Crystal & System & Method & Remark & Onset of the O K-edge absorption (where the cross-section reaches 0.25 Mb) [eV] & Centroid of the O K-edge absorption (over 528 to 548 eV) [eV] & Peak energy of the O K-edge absorption (1st of 2 peaks) [eV] & Peak energy of the O K-edge absorption (2nd of 2 peaks) [eV] \\
\hline
low-density a-InGaZnO$_{4}$ (ρ = 5.53 g/cm³) & O atom (neighbours Zn at 1.87 Å (which has 4 O), In at 2.06 Å (5 O), In at 2.13 Å (6 O)), no defects, quench #2, broadening = 1 eV, energy calibrated to expt. ZnO peak & LAK with a full core hole on r2SCAN geometries & such values missed their lab check; a learned potential made the glass & 531.57 & 538.22 & 533.0 & 537.3 \\
am-In$_{2}$O$_{3}$ & O atom (of a hydroxyl; neighbours In at 2.18 Å (which has 5 O), In at 2.19 Å (5 O), In at 2.29 Å (7 O); H at 1.001 Å; 1.0 Å from the defect) at interstitial H (charge +1; as a hydroxyl; nearest metals In at 2.5 Å, In at 2.5 Å, In at 2.7 Å, In at 2.8 Å and In at 2.9 Å), broadening = 1 eV, energy calibrated to expt. ZnO peak & r2SCAN with half a core hole & such values missed their lab check; a learned potential made the glass & 533.06 & 540.25 & 534.7 & 541.1 \\